First-principles data

DFT-LDA predicts that boron at the carbon position (B_C) in Hf2CN in R3m, No. 160 (1 in 7) (remark: doubtful: it includes the strain energy of another functional's geometry) has a substitution energy of 1.5 eV. DFT (PBEsol) gives a (100)-oriented surface of ordered Sr0.5Ca0.5Te2 in P4/nbm, No. 125 (10.3 Å film) an IP of 4.8 eV. SevenNet-l3i5 (machine-learned potential) gives YAsO in Imm2, No. 44 a B_0 of 87 GPa. PET-OMAD-S (machine-learned potential) gives Pt2AuPd5 in I4/mmm, No. 139 a volume of 15 Å³ per atom. HSE06 hybrid DFT gives Mg6AuGa in I4/mmm, No. 139 an average DOS within approximately ±0.2 eV of the Fermi level of 0.294 states/eV per atom. PET-OMAD-S (machine-learned potential) gives niobium at the zirconium position (Nb_Zr) in Zr2Rh2Ag in P4/mbm, No. 127 (1 in 12) a substitution energy of 1.0 eV. r²SCAN+rVV10+SOC predicts that neutral antisite titanium on the niobium sublattice (Ti_Nb) (next to 8 Nb) in TiTa2Nb5 in I4/mmm, No. 139 (32-atom cell, from the pure elements) (remark: doubtful: it includes the strain energy of another functional's geometry) has a formation energy E_f of 0.2 eV. HSE06 hybrid DFT predicts that a neutral boron interstitial defect (B_i) in CaTl3 in Pm-3m, No. 221 (32-atom cell) has an average DOS within approximately ±0.4 eV of the Fermi level of 0.473 states/eV per atom. r2SCAN meta-GGA predicts that a (100)-oriented surface of HfGe2BiO8 in I-4m2, No. 119 (3.4 Å film) has an average DOS within approximately ±0.2 eV of the Fermi level of 0.139 states/eV per atom. optB88-vdW gives HfW3Mo4N8 in Pm, No. 6 (remark: doubtful: it includes the strain energy of another functional's geometry) a ΔH_f of -0.7 eV per atom. SevenNet-0 (machine-learned potential) gives LaPt4Al3 in C2/m, No. 12 a volume of 18 Å³ per atom. mBEEF predicts that beryllium at the magnesium position (Be_Mg) (site 3 of 3) in Mg5P8 in C2/m, No. 12 (1 in 20) (remark: doubtful: it includes the strain energy of another functional's geometry) has a substitution energy of 2.0 eV. HSE06 hybrid DFT predicts that a (010)-oriented surface of ordered Ga0.4Al0.6P0.8As0.2 in Imm2, No. 44 (7.8 Å film) has an average nearest-neighbor distance ⟨d_NN⟩ of 2.343 Å, a film thickness t from the outermost nuclear positions of 6.383 Å and a shortest interatomic contact of 2.319 Å. DFT-LDA gives a (11-20)-oriented surface of CaCu2As2 in P-3m1, No. 164 (8.0 Å film) an E_vac − E_F of 4.3 eV. DFT (PBEsol) gives MgY2Ni9 in R3m, No. 160 a volume of 13 Å³ per atom. BEEF-vdW predicts that Sn5GeSe6 in C2/m, No. 12 (remark: doubtful: it includes the strain energy of another functional's geometry) has a ΔH_f of -0.4 eV per atom.